DFT results

Within DFT-PBE, AlInCu₂O₄ (C2/m, no. 12) is found to have an energy of formation of -1.50 eV/atom. Within MACE-MPA-0 (machine-learned potential), PbSn₃Ga₄ (I4̄2m, no. 121) (pressure: 1.5 GPa) is found to have a volume of 23.7 Å³/atom.